First-principles data

- orthorhombic Cd$_{2}$PI [Pna2$_{1}$]: r²SCAN E$_{form}$ -0.40 eV atom⁻¹
- trigonal NaHf$_{5}$Ta$_{3}$Sb$_{4}$S$_{24}$ [P312]: r²SCAN E$_{form}$ -1.16 eV atom⁻¹
- BeSiAs2 [P-4m2]: r²SCAN E$_{form}$ -0.29 eV atom⁻¹
- monoclinic KCu$_{3}$Ni$_{3}$In(P$_{2}$O$_{7}$)$_{4}$ [P2]: r2SCAN+U E$_{form}$ -2.09 eV atom⁻¹
- cubic Li$_{3}$Ga$_{3}$As$_{4}$O$_{12}$ [I-43d]: r²SCAN E$_{form}$ -1.74 eV atom⁻¹
- monoclinic Ta$_{3}$FeCo$_{8}$ [C2/m]: r²SCAN E$_{form}$ -0.06 eV atom⁻¹
- tetragonal CuTi$_{8}$Sn$_{7}$F$_{48}$ [P4/mmm]: r²SCAN E$_{form}$ -3.13 eV atom⁻¹
- tetragonal WAl$_{3}$ [I4/mmm]: r²SCAN E$_{form}$ -0.12 eV atom⁻¹
- monoclinic RbZn$_{3}$GaS$_{5}$ [C2/c]: r2SCANh E$_{form}$ -1.13 eV atom⁻¹
- triclinic GdY$_{6}$ScSi$_{8}$O$_{28}$ [P1]: r²SCAN E$_{form}$ -3.47 eV atom⁻¹
- monoclinic CdSnF$_{6}$ [P2$_{1}$/c], nonmagnetic calculation: r2SCAN+rVV10 E$_{form}$ -2.67 eV atom⁻¹
- monoclinic TaSeI [C2/m]: vdW-DF-cx E$_{form}$ -0.63 eV atom⁻¹
- tetragonal TlAgMgHgS$_{4}$ [I-4]: r2SCANh E$_{form}$ -0.59 eV atom⁻¹
- Ca2As2O7 [C2]: r²SCAN E$_{form}$ -2.27 eV atom⁻¹
- monoclinic ZnBe$_{2}$Te$_{3}$ [Cc]: HSE06 E$_{form}$ -0.53 eV atom⁻¹
- monoclinic Hf$_{5}$N$_{2}$ [C2/c]: r²SCAN E$_{form}$ -1.16 eV atom⁻¹
- cubic NiSn$_{2}$F$_{6}$ [Pa-3]: r2SCAN+U E$_{form}$ -2.35 eV atom⁻¹
- triclinic Hf$_{24}$(CN)CN$_{29}$ [P1]: r2SCANh E$_{form}$ -1.68 eV atom⁻¹
- cubic Zr$_{3}$Ni$_{3}$Sb$_{4}$ [I-43d]: r2SCAN+rVV10 E$_{form}$ -0.74 eV atom⁻¹
- rhombohedral Mo$_{7}$N$_{13}$ [R3m]: r2SCAN+rVV10 E$_{form}$ -0.50 eV atom⁻¹
- trigonal Mg$_{3}$Nb$_{6}$O$_{11}$ [P-3m1]: r²SCAN E$_{form}$ -2.68 eV atom⁻¹
- triclinic W$_{4}$PoO$_{15}$ [P-1]: r2SCAN+U E$_{form}$ -1.85 eV atom⁻¹
- hexagonal InGa$_{3}$Sb$_{3}$As [P6$_{3}$mc]: r2SCAN+rVV10 E$_{form}$ -0.21 eV atom⁻¹
- orthorhombic NiPd$_{2}$GaSi$_{2}$ [Pnma]: r²SCAN E$_{form}$ -0.50 eV atom⁻¹